DFT results

- Sc3ZnC in Pm-3m: DFT-r2SCAN net magnetization 0.11 T, P(EF) -52 %
- CsNa4Hg3F12 in Im-3: DFT-r2SCAN net magnetization 0.039 T, P(EF) -100 %
- K3CeF8 in Pm-3m: DFT-r2SCAN net magnetization 0.055 T, P(EF) -100 %
- V2WI12 in C2/m: r2SCAN+U+rVV10 net magnetization 0.088 T, P(EF) 96 %
- VCoRh2 in P4/mmm: DFT-r2SCAN net magnetization 0.36 T, P(EF) -67 %
- CuMnNpS4 in Imma: DFT-r2SCAN net magnetization 0.57 T, P(EF) 100 %
- MnFe2Pt9 in P4/mmm: DFT-r2SCAN net magnetization 0.94 T, P(EF) -4 %
- Pd12Au3In in P4/mmm: DFT-r2SCAN net magnetization 0.016 T, P(EF) -6 %
- BaEuCu2P2 in P-3m1: DFT-r2SCAN net magnetization 0.64 T, P(EF) 67 %
- Pu7AsBr12 in R-3: r2SCAN+U net magnetization 0.66 T, P(EF) 100 %
- SrCa4Zn2 in P21/m: DFT-r2SCAN net magnetization 0.016 T, P(EF) -12 %
- K6PuO6 in R-3: DFT-r2SCAN net magnetization 0.096 T